DFT results

Task: estimate the HSE06+D3 result for a sheet of GeGaSbSe [P3m1] (2 layers).
Answer: calculated bandgap energy 1.13 eV

Q: What does SevenNet-0 (machine-learned potential) give for Li6AsSb [P-6m2, hexagonal]?
A: The bulk modulus K is 31 GPa.

Task: estimate the PET-OMAD-S (machine-learned potential) result for PtZnIn [F-43m].
Answer: longitudinal sound velocity v_l (polycrystalline) 3.436 km s⁻¹, speed of sound (shear waves, polycrystal) 1.294 km s⁻¹ and θ_D from elastic constants 162.7 K

Q: What does PBEsol give for TiWP2 [P-3m1, trigonal]?
A: The bulk modulus K is 198 GPa.

Q: What does HSE06+D3 give for In5GaTeSe5 [Cm, monoclinic]?
A: The mean interlayer spacing ⟨d⟩ is 8.657 Å.

Q: What does HSE06 give for hafnium replacing niobium (Hf_{Nb}) in monoclinic AlNbO4 (1 in 6)?
A: The calculated max. energy gap near E_F is 3.073 eV, the calculated energy gap between occupied and unoccupied states is 2.143 eV, the total magnetic moment per cell is 1 μ_B and the largest on-site spin moment is 0.692 μ_B.

Task: estimate the r2SCAN+SOC result for a neutral missing platinum atom (v_{Pt}) in Pt2Pd8Sn [P-1, triclinic] (33-atom cell).
Answer: density of states within about 0.4 eV of the Fermi energy 1.075 states/eV per atom

Task: estimate the N12 result for TaV3Pt8Ni4 [I222, orthorhombic] (remark: doubtful: it includes the strain energy of another functional's geometry).
Answer: E_form -0.43 eV per atom

Task: estimate the r2SCAN result for the (11-20) surface of CoCu5Sn6 [R-3] (7.0 Å film).
Answer: ⟨d_NN⟩ 2.498 Å, geometric slab thickness excluding atomic radii 5.686 Å and shortest interatomic distance 2.452 Å

Task: estimate the GAM result for a neutral cadmium-on-tin antisite defect (Cd_{Sn}) (site 2 of 2) in CdSnSe2 [P-1, triclinic] (24-atom cell, from the pure elements).
Answer: E_f -0.11 eV

Q: What does WC give for the (001) surface of Na4SnSe4 [P-421c] (10.9 Å film)?
A: The ionization energy is 5.68 eV.

Q: What does MACE-MPA-0 (machine-learned potential) give for GdBiSO2 [Cm, monoclinic] (remark: doubtful: the cell and its end members may not have kept one structure)?
A: The E_mix (ref. GdBiO3 and GdBiS3, both Cm) is 93.16 meV/atom.

Q: What does HSE06 give for tungsten replacing molybdenum (W_{Mo}) in ZrMo2O8 [C2/m, monoclinic] (1 in 8) (remark: doubtful: it includes the strain energy of another functional's geometry)?
A: The energy of substitution is -1.39 eV.

Q: What does r2SCAN+rVV10 give for Sb substituting for V (site 1 of 2) in TaWV2S8 [Pmm2] (1 in 4) (remark: doubtful)?
A: The total magnetic moment per cell is 3.162 μ_B.

Q: What does BEEF-vdW give for palladium replacing rhodium (Pd_{Rh}) in IrRhNi2 [I-4m2, tetragonal] (1 in 9)?
A: The density of states within about 0.4 eV of the Fermi energy is 1.417 states/eV per atom.

Task: estimate the r2SCAN result for Si substituting for As (site 1 of 4) in GaAl4NAs4 [Cm] (1 in 20).
Answer: energy of substitution 2.16 eV

Q: What does MS-PBEl give for the (11-20) Nb2CSb surface [R-3m, rhombohedral] (9.8 Å film)?
A: The electron work function is 3.84 eV.

Task: estimate the BLYP result for iron replacing nickel (Fe_{Ni}) (site 2 of 3) in Hf2PdNi3Al2 [P-4m2, tetragonal] (1 in 12).
Answer: density of states within about 0.4 eV of the Fermi energy 0.635 states/eV per atom

Task: estimate the PET-OMAD-S (machine-learned potential) result for the (100) InAl2P2Sb surface [I-4m2, tetragonal] (8.2 Å film).
Answer: surface energy 0.70 J m-2

Task: estimate the PBEsol result for the (010) ZnSiO3 surface [Pnc2, orthorhombic] (7.2 Å film).
Answer: ionization energy 6.76 eV

Task: estimate the optB88-vdW result for K substituting for Ca in Ba2CaTaO6 [C2/m] (1 in 4) (remark: doubtful: it includes the strain energy of another functional's geometry).
Answer: energy of substitution 6.17 eV

Q: What does EAM (force field) give for Co21NiPt2 [Immm, orthorhombic]?
A: The V/N is 11.4 Å³ per atom.

Task: estimate the PBEsol result for gallium replacing tin (Ga_{Sn}) in Li2SnI4 [P-1, triclinic] (1 in 5) (remark: doubtful: the cells may differ in a second way, such as a distortion that only some of them made, so their differences needn't come from the stated change).
Answer: calculated max. energy gap near E_F 1.467 eV and calculated energy gap between occupied and unoccupied states 0.000 eV

Task: estimate the r2SCAN result for Co5Cu3Al2 [Pm, monoclinic] (remark: doubtful).
Answer: V/N 11.8 Å³ per atom

Task: estimate the PBEsol+D3 result for a two-dimensional structure of Ga4Te2SeS.
Answer: ionization energy 5.45 eV

Task: estimate the LDA result for the (110) surface of SnAu [Pm-3m] (14.8 Å film).
Answer: electron work function 4.61 eV

Task: estimate the EV93 result for the (110) Au8Ge surface [I4/mmm, tetragonal] (6.2 Å film).
Answer: electron work function 4.41 eV

Q: What does r2SCAN give for a neutral arsenic-on-bismuth antisite defect (As_{Bi}) in Sc4AsSb2Bi [P2/m, monoclinic] (32-atom cell, from the pure elements)?
A: The E_f is -1.51 eV.

Q: What does BEEF-vdW give for the (100) surface of Fr2MoOCl5 [I4mm] (3.6 Å film)?
A: The conduction band minimum below the vacuum level is 4.43 eV.

Q: What does LDA give for Sb substituting for Te in Cd2HgSe2Te [P3m1] (1 in 4) (remark: doubtful: it includes the strain energy of another functional's geometry)?
A: The energy of substitution is 0.82 eV.

Q: What does LDA+U give for the (11-20) NaCeSe2 surface [R-3m, rhombohedral] (12.7 Å film)?
A: The largest on-site spin moment is 0.999 μ_B.

Task: estimate the PBEsol result for a neutral nickel-on-cobalt antisite defect (Ni_{Co}) in CoNi [P-3m1, trigonal] (36-atom cell).
Answer: density of states within about 0.4 eV of the Fermi energy 1.096 states/eV per atom, spin polarization P close to the Fermi level -63.82 %, total magnetic moment per cell 40.1 μ_B and largest on-site spin moment 1.690 μ_B